Q: What does PBE give for the (001) surface of WNi4 in I4/m (7.1 Å film)?
A: The electron work function is 4.8 eV.

Task: estimate the PBEsol result for a La$_{\mathrm{Ba}}$ center in cubic BaSnO$_3$ (1-in-8 replacement).
Answer: lattice constant a 4.139 Å, average distance from the dopant site to its 12 nearest neighbors 2.812 Å and relative change in mean atomic volume 1.026 %